Crystal	System	Theory	Integrated spin magnetization in the atom's Voronoi volume [electrons]	Integrated s spin density inside the atomic PAW sphere [electrons]	p-orbital spin population in the atom's PAW sphere [electrons]	Integrated d spin density inside the atomic PAW sphere [electrons]	f-orbital spin population in the atom's PAW sphere [electrons]
baddeleyite-type hafnia	Zr incorporated on the Hf sublattice paired with Zr incorporated on the Hf sublattice, charge -1, spin 1/2, about C1 symmetry, nucleus: Zr with 7 O at 2.10 to 2.27 Å, part of the defect, 3.29 Å from the atom with the most spin	HSE06	0.238	0.017	0.001	0.170	0.001